When the reaction Ir(EtCp)(cod)* → Ir(cod)* + (EtCp)* on Ir(111) precovered with 5.6 CO per nm² (1.61 nm² cell, cod: 1,5-cyclooctadiene) is calculated with rev-vdW-DF2 (remark: this method missed its lab check on clean surfaces' barriers; the barrier may be too high, as the path starts above the reactants' lowest state; any barrier to entering the layer is left out; DFT didn't follow the whole path), the apparent activation energy relative to the gas-phase reactant is -0.16 eV.
We ran rev-vdW-DF2 on the reaction HCOOH* → HCO* + OH* on Ru(10-15) precovered with 2.2 tmm per nm² (1.35 nm² cell, tmm: trimethylenemethane) (remark: this method missed its lab check on clean surfaces' barriers; the layer has a lower arrangement that the search missed; counts from the reactant's rearranged layer; the search may have missed a lower arrangement of the layer; any barrier to entering the layer is left out) and found that its apparent activation energy relative to the gas-phase reactant is -0.72 eV.
When the reaction Rh(cod)(Cp)* → Rh(Cp)* + cod* on Rh(111) precovered with 7.6 O per nm² (1.57 nm² cell, cod: 1,5-cyclooctadiene) is calculated with RPBE//rev-vdW-DF2 (remark: the layer has a lower arrangement that the search missed; the saddle has no imaginary mode on a rigid slab; the search may have missed a lower arrangement of the layer; DFT didn't follow the whole path), the apparent activation energy relative to the gas-phase reactant is 2.65 eV.
When the reaction MoH2Cp2* → MoH2(Cp)* + (Cp)* on Mo(321) precovered with 10.8 O per nm² (1.67 nm² cell) is calculated with RPBE//rev-vdW-DF2 (remark: the saddle has no imaginary mode on a rigid slab), the apparent activation energy relative to the gas-phase reactant is 0.39 eV and the transition-state energy relative to that on the clean surface, both referenced to the gas phase is 2.64 eV.
We ran rev-vdW-DF2 on the reaction SiH2I2* → SiHI2* + H* on Si-terminated C54-TiSi2(111) precovered with 15.4 F per nm² (1.36 nm² cell) (remark: this method missed its lab check on clean surfaces' barriers; the layer has a lower arrangement that the search missed; the surface itself rearranges; counts from the reactant's rearranged layer; the top may be too high, as its layer is in a higher form than the reactant's; may include a further rebuilding of the surface) and found that its apparent activation energy relative to the gas-phase reactant is 0.77 eV.
When H<sub>2</sub>* → 2 H* on the (112) facet of tetragonal MoSi<sub>2</sub>, Si-terminated and precovered with 8.1 Cl per nm² (1.24 nm² cell) is calculated with rev-vdW-DF2 (remark: this method missed its lab check on clean surfaces' barriers; the layer has a lower arrangement that the search missed; the surface itself rearranges; counts from the reactant's rearranged layer; may include a further rebuilding of the surface; DFT didn't follow the whole path), the apparent activation energy relative to the gas-phase reactant is 0.79 eV.
When the surface reaction SiH<sub>2</sub>I<sub>2</sub>_ad → SiHI<sub>2</sub>_ad + H_ad on Si-terminated TaSi<sub>2</sub>(10-12) in the presence of 6.5 coadsorbed I per nm² (1.53 nm² cell) is calculated with rev-vdW-DF2 (remark: this method missed its lab check on clean surfaces' barriers; the barrier may be far too high, as the path may not begin at the reactant's lowest pose; the surface itself rearranges; the search may have missed a lower arrangement of the layer; a lower path, on which other bonds change too, may exist; any barrier to entering the layer is left out), the apparent activation energy relative to the gas-phase reactant is 1.77 eV.
We ran rev-vdW-DF2 on the reaction SiH3N(CH3)2* → N(CH3)2* + SiH3* on Si-terminated Mo3Si(110) precovered with 17.7 Mo per nm² (1.35 nm² cell) (remark: this method missed its lab check on clean surfaces' barriers; further bonds break past the saddle) and found that its apparent activation energy relative to the gas-phase reactant is -3.34 eV and its transition-state energy relative to that on the clean surface, both referenced to the gas phase is -2.62 eV.
When the reaction Co(acac)3* → Co(CH3C(O)CHC(CH2)O)(acac)2* + H* on Co/Si-terminated CoSi(100) precovered with 3.8 I per nm² (1.56 nm² cell, acac: acetylacetonate) is calculated with rev-vdW-DF2 (remark: this method missed its lab check on clean surfaces' barriers; the search may have missed a lower arrangement of the layer; any barrier to entering the layer is left out), the apparent activation energy relative to the gas-phase reactant is -0.14 eV.
We ran r²SCAN+rVV10//rev-vdW-DF2 on the reaction AlH3(N(CH3)3)* → AlH3* + N(CH3)3* on Al/Sc-terminated Al3Sc(111) precovered with 2.5 Me-amd per nm² (2.03 nm² cell, Me-amd: N,N'-dimethylacetamidinate) (remark: the same calculation in rev-vdW-DF2 missed its lab check on clean surfaces' barriers; the layer rearranges into a higher form than its reference, and a lower one may exist; only an estimate, as no saddle converged) and found that its apparent activation energy relative to the gas-phase reactant is -0.51 eV.